Computed values

Within r²SCAN+SOC, the (001) surface of TaPt2 (space group I4/mmm) (4.2 Å film) is found to have a WF of 5.4 eV. The (11-20) surface of Sc3HfC2S2 (space group P3m1) (5.1 Å film) was studied in DFT-r2SCAN, where its average nearest-neighbor distance equals 2.270 Å, its height difference between the highest and lowest nuclei in the film equals 4.085 Å and its minimum atomic pair distance r_min equals 2.131 Å. SrB2C2 (space group I4/mcm) was studied in GAM, where its compression modulus equals 129 GPa. Ca2Ni6Cu3Ag (space group No. 44) was studied in PET-OMat-S (machine-learned potential), where its shear sound speed (polycrystalline) equals 2.813 km s⁻¹ and its ΘD (elastic) equals 381.6 K.